DFT-HSE06 predicts that Nb2Ru (space group No. 139) has a wavenumber of the lowest-lying optical phonon at the Brillouin zone centre (negative if imaginary) of 157.2 cm-1.

EAM (force field) gives PtPd6Cu (space group No. 225) a wavenumber of the lowest-lying optical phonon at the Brillouin zone centre (negative if imaginary) of 78.44 cm-1.

MACE-MPA-0+D3(BJ) (machine-learned potential) gives SrMgO2 (space group P4/nmm) a wavenumber of the lowest-lying optical phonon at the Brillouin zone centre (negative if imaginary) of 62.09 cm-1.

HSE12s predicts that kesterite copper zinc tin sulfide has a wavenumber of the lowest-lying optical phonon at the Brillouin zone centre (negative if imaginary) of 75.32 cm-1.

DFT-PBEsol gives YScC (space group No. 10) (under uniaxial strain of +1.6% in the [010] direction) a wavenumber of the lowest-lying optical phonon at the Brillouin zone centre (negative if imaginary) of 128.4 cm-1.

DFT-PBEsol predicts that ordered Hg0.4Zn0.6S (space group No. 160) (under uniaxial strain of +2% in the [11-20] direction) has a wavenumber of the lowest-lying optical phonon at the Brillouin zone centre (negative if imaginary) of 22.86 cm-1.

SevenNet-l3i5+D3(BJ) (machine-learned potential) predicts that tetragonal germania has a wavenumber of the lowest-lying optical phonon at the Brillouin zone centre (negative if imaginary) of 146.4 cm-1.

DFT-r2SCAN gives Mo2GaC MAX phase (under uniaxial strain of +2% in the [1-100] direction) a wavenumber of the lowest-lying optical phonon at the Brillouin zone centre (negative if imaginary) of 81.91 cm-1.

PET-MAD-S 1.6 (machine-learned potential) gives Be2Zn3S3Te2 (space group No. 160) a wavenumber of the lowest-lying optical phonon at the Brillouin zone centre (negative if imaginary) of 40.64 cm-1.

DFT-r2SCAN predicts that RbKAs2F8 (space group No. 5) has a wavenumber of the lowest-lying optical phonon at the Brillouin zone centre (negative if imaginary) of 40.94 cm-1, a direction-averaged optical dielectric constant of 2.131 and a mean long-wavelength refractive index of 1.460.

BEEF-vdW gives KAuSe2 (space group No. 127) ((100) plane strained biaxially by -2%) a wavenumber of the lowest-lying optical phonon at the Brillouin zone centre (negative if imaginary) of 20.86 cm-1.

PET-OMat-S (machine-learned potential) gives LaAg2Ga2 (space group I4/mmm) a wavenumber of the lowest-lying optical phonon at the Brillouin zone centre (negative if imaginary) of 50.42 cm-1.

DFT-r2SCAN gives AuAlS2 (space group P63/mmc) a wavenumber of the lowest-lying optical phonon at the Brillouin zone centre (negative if imaginary) of 34.93 cm-1, a direction-averaged optical dielectric constant of 7.019, a mean long-wavelength refractive index of 2.649 and an extraordinary minus ordinary refractive index of 0.363.

SevenNet-l3i5 (machine-learned potential) gives Pd3Si2 (space group No. 166) a wavenumber of the lowest-lying optical phonon at the Brillouin zone centre (negative if imaginary) of 40.26 cm-1.

DFT (LDA) gives SnFBr (space group No. 12) a wavenumber of the lowest-lying optical phonon at the Brillouin zone centre (negative if imaginary) of 29.71 cm-1.

SOGGA predicts that LaNi2Si (space group Pmmn) has a wavenumber of the lowest-lying optical phonon at the Brillouin zone centre (negative if imaginary) of 73.05 cm-1.